Simulation summary

According to optB88-vdW//rev-vdW-DF2, the reaction Ni(CH2CHCH2)(Cp)* → Ni(Cp)* + CH2CHCH2* on Al/Ni-terminated NiAl(110) precovered with 10.7 H per nm² (0.94 nm² cell) (remark: the same calculation in rev-vdW-DF2 missed its lab check on clean surfaces' barriers; DFT didn't follow the whole path; the clean surface's value is doubtful) has a transition-state energy relative to that on the clean surface, both referenced to the gas phase of -0.49 eV.
At the LAK on r²SCAN geometries level, an H atom (neighbours In at 1.90 Å (which has 5 O), In at 1.95 Å (5 O); nearest O at 2.47 and 2.50 Å) at interstitial H (charge -1; as H on metal; nearest metals In at 1.9 Å, In at 2.0 Å, Zn at 2.3 Å, Zn at 2.8 Å and In at 3.2 Å) in amorphous In-Ga-Zn oxide (In:Ga:Zn = 3:1:2) (remark: such values missed their lab check, which had only other elements; a learned potential made the glass; usually not the lowest form at this charge; the sign means little, as η is near 1) shows a C_Q(²H) of -0.036 MHz and an electric field gradient asymmetry parameter of 0.92.